First-principles data

Formula, Case, Method, Result
rearranged form of bare monoclinic HfO2(001), "recoil ejection of O from the surface, kick along the outward normal to the O atom, which has 3 O-Hf bonds to the surface and lies 1.59 Å below the highest atom, 1.06 nm² cell at 0 K, one trajectory after a recoil of 12.32 eV", r²SCAN molecular dynamics, kinetic energy of the oxygen atom's motion normal to the surface at 4.47 fs into the trajectory 11.49 eV; kinetic energy of the oxygen atom's motion normal to the surface at 9.2 fs into the trajectory 9.85 eV; kinetic energy of the oxygen atom's motion normal to the surface at 13.49 fs into the trajectory 7.91 eV; kinetic energy of the oxygen atom's motion normal to the surface at 19.48 fs into the trajectory 5.41 eV; kinetic energy of the oxygen atom's motion normal to the surface at 26.45 fs into the trajectory 4.11 eV; kinetic energy of the oxygen atom's motion normal to the surface at 33.08 fs into the trajectory 3.01 eV
"monolayer of MoS2, then modified (S replaced by 2 O: 2.9 per nm²)", "recoil ejection of O from the surface, 7.327 eV primary knock-on atom O in the topmost position, 1 O–Mo bond to the slab, directed along the normal toward vacuum, 1.40 nm² cell, 0 K, one simulation", r²SCAN molecular dynamics, kinetic energy of the oxygen atom's motion normal to the surface at 6.16 fs into the trajectory 4.66 eV; kinetic energy of the oxygen atom's motion normal to the surface at 14.32 fs into the trajectory 2.47 eV; kinetic energy of the oxygen atom's motion normal to the surface at 25.3 fs into the trajectory 1.28 eV; kinetic energy of the oxygen atom's motion normal to the surface at 39.79 fs into the trajectory 0.69 eV; kinetic energy of the oxygen atom's motion normal to the surface at 60.45 fs into the trajectory 0.40 eV